Simulation summary

Calculations on Cd<sub>3</sub>HgZn<sub>2</sub>Te<sub>5</sub>Se (space group Cm, monoclinic) with PBEsol+D3(BJ) (remark: doubtful: it includes the strain energy of another functional's geometry) yield a formation energy referenced to the Cm phases of Cd<sub>3</sub>HgZn<sub>2</sub>Te<sub>6</sub> and Cd<sub>3</sub>HgZn<sub>2</sub>Se<sub>6</sub> of 6.988 meV per atom.